Computed values

Zr2V4TaMoGe4 in I4mm, #107, same cell size and shape as Zr2Ti4TaMoGe4 by optB88-vdW → density of electronic states g(E) within roughly 0.4 eV on either side of the Fermi level 0.599 states/eV per atom